HSE06 run on Ga2Zn2LuSr [P-3m1] finished: calculated Eg = 0.00 eV
PBEsol run on VMoPt4 [Pmmm], on the lattice of NbMoPt4 finished: calculated Eg = 0.00 eV
PBEsol+D3(BJ) run on Mg3CdSTe3 [R3m] finished: calculated Eg = 1.83 eV
MS0 run on BaSrCuO2Se [I4/mmm] finished: calculated Eg = 0.00 eV